Calculated properties

Task: estimate the GGA-PBEsol result for Cu replacing Zn (site 3 of 5) in Ca₂Zn₇In [C222] (1 out of 21).
Answer: substitution energy 0.3 eV

Task: estimate the rVV10 result for an atomically thin sheet of cupric sulfate (CuSO₄) [P2₁/m] (2 ML) (remark: not the ground state).
Answer: largest spin moment on one atom 0.600 μB

Q: What does HSE give for InGa₃BP₅ (112̄0) [R3m] (7.6 Å thick film)?
A: The electron affinity is 4.0 eV.

Task: estimate the BEEF-vdW result for Cd substituting for Ag in BaPdAg [P-6m2] (1 in 12).
Answer: density of states within about 0.4 eV of the Fermi level 0.378 states/eV per atom

Task: estimate the PET-MAD-S 1.6+D3(BJ) (machine-learned potential) result for InAl₄P₂Sb₃ [Cm].
Answer: formation energy -0.3 eV per atom

Task: estimate the r2SCAN+D3(BJ)-ATM+SOC result for Li replacing Pd in Zr₂PdAl₃ [P6₃/mmc] (1 out of 6).
Answer: density of states within about 0.4 eV of the Fermi level 0.793 states/eV per atom

Q: What does GGA-PBEsol give for Pb₄SSeTe₂ [Cm] (remark: without LO-TO splitting)?
A: The highest zone-center phonon frequency is 167 cm⁻¹.

Task: estimate the GGA-PBEsol result for Ru replacing Ga in rock-salt gallium mononitride [Fm3̄m] (1 out of 16).
Answer: net spin moment of the cell 1.062 μB and largest spin moment on one atom 0.755 μB

Task: estimate the EAM (force field) result for Ag5Cu2 [R-3m].
Answer: lowest optical phonon at the zone centre (negative if imaginary) 34.52 cm⁻¹

Q: What does PET-MAD-S 1.6 (machine-learned potential) give for InGa₄P₄As [Cm]?
A: The bulk modulus is 72 GPa.

Q: What does rev-vdW-DF2 give for an atomically thin sheet of CdCl2-type cobaltous chloride [R3̄m] (1 layer thick)?
A: The net magnetic moment is 1.0 μB per atom.

Q: What does GGA-PBEsol give for HfZn₃Ga₃ [R3̄m]?
A: The elastic constant C33 is 157.0 GPa, the elastic constant C44 is 36.72 GPa and the Poisson's ratio (Hill average) is 0.259.

Task: estimate the HSE result for Cl replacing O (site 3 of 3) in La₂CrO₆ [C2/c] (1 out of 24).
Answer: substitution energy 1.2 eV

Q: What does GGA-PBEsol give for Ta₆Ru₅Rh (100) [C2/m] (18.7 Å thick film)?
A: The density of states within about 0.2 eV of the Fermi level is 0.778 states/eV per atom.

Q: What does SCAN+rVV10 give for YScInN₃ (010) [Pmmn] (9.4 Å thick film) (remark: doubtful: it includes the strain energy of another functional's geometry)?
A: The surface energy is 1.2 J/m².

Q: What does r²SCAN give for S substituting for Sb in CaZnSbH [R3m] (1 in 8)?
A: The lattice constant a is 4.271 Å, the lattice constant c is 15.81 Å, the mean distance from the doped site to its 3 nearest neighbours is 2.562 Å and the change in volume per atom is -2.388 %.